compound  space group  theory  bulk modulus [GPa]
Cu$_2$Au$_7$  P$\bar{3}$1m, no. 162  DFT-r2SCAN  153
NdTe2  P4/nmm  r²SCAN+rVV10  62
Zr$_2$Be$_2$C$_3$  R$\bar{3}$m, no. 166  DFT-r2SCAN  221
HfPd$_2$Au  I4/mmm, no. 139  DFT-r2SCAN  188
Ba$_2$TaP$_3$  Cmcm, no. 63  DFT-r2SCAN  52
Li$_2$SrRuSi  P4/nmm, no. 129  DFT-r2SCAN  28
CsTa(PO4)2  P-3, No. 147  r²SCAN+rVV10  25
Sc$_3$CSb  Pm$\bar{3}$m, no. 221  r²SCAN+rVV10  109
Lu$_8$Hf$_3$Se$_{18}$  C2, no. 5  r²SCAN+D4  33
AcCo$_2$Al$_9$  P6/mmm, no. 191  DFT-r2SCAN  99
Cd3TeSeS  P3m1  r²SCAN+rVV10  51
Ca$_4$P$_2$S  Cmmm, no. 65  DFT-r2SCAN  41
Al$_3$Si  Pm$\bar{3}$m, no. 221  DFT-r2SCAN  89
Hf$_2$NbC$_3$  P$\bar{3}$m1, no. 164  DFT-r2SCAN  269
SrBiO$_2$Cl  Cmcm, no. 63  r²SCAN+rVV10  50
Pt$_5$Cd$_3$  Pmmm, no. 47  DFT-r2SCAN  181